Crystal	System	Functional	Remark	Shortest Nb-O distance (Nb with 6 neighbors) [Å]	Longest Nb-O distance (Nb with 6 neighbors) [Å]	Shortest Nb-Br distance (Nb with 6 neighbors) [Å]	Longest Nb-Br distance (Nb with 6 neighbors) [Å]
an NbOI2-type monolayer of NbOBr2	at +2% strain along the metal-oxygen chain axis with the other axis held, uniform polarization reversal at fixed lattice, at the transition state	r2SCAN+rVV10	not checked against measurements	1.80	2.15	2.58	2.68